DFT results

1. In2Sc2YN5 (Imm2), carbon-on-nitrogen substitution (site 1 of 5), 1/15 substitution: MACE-MPA-0 (machine-learned potential) substitution energy 2.7 eV
2. PdNiSi2 (P21): WC density of states within about 0.2 eV of the Fermi level 0.317 states/eV per atom
3. AlGa3N2As2 (Cmm2), neutral aluminum vacancy, supercell size: 32 atoms: RPBE density of states within about 0.4 eV of the Fermi level 0.207 states/eV per atom
4. SnBa2O4, film with its surfaces parallel to the (001) planes, thickness ≈ 13 Å: PBE ionization potential 3.6 eV
5. (100) AgNi2MgGe2 surface (Pmn2_1), film 4.0 angstroms in thickness: PET-OMat-S (machine-learned potential) surface energy 0.9 J/m²
6. Ge3Si (C2/m), (100) surface, 13.0 Å film, hydrogen-capped: vdW-DF electron affinity 3.8 eV
7. Bi2Sb2S3Te3 (Cm), 2D sheet, thickness 1 layer: PBE+D3(BJ) formation energy -0.2 eV per atom
8. MgLi7 (P-6m2), neutral lithium vacancy (site 3 of 3), 48-atom supercell, Mg-rich conditions: PBEsol formation energy 0.7 eV
9. ZrHfN2 (P-6m2): optB88-vdW density of states within about 0.4 eV of the Fermi level 0.258 states/eV per atom
10. AlMn2Nb (Fm-3m), neutral manganese vacancy, pure-element reservoirs, 32-atom supercell: PBE formation energy 1.4 eV
11. InAs, film with its surfaces parallel to the (110) planes, thickness of about 13 Å, with substitution of the outermost As by Sb: SCAN ionization potential 4.7 eV
12. (10-10) Ga3In2AlAs6 surface (P31m), film 18.4 angstroms in thickness: HSE06@PBE theoretical smallest direct gap 1.331 eV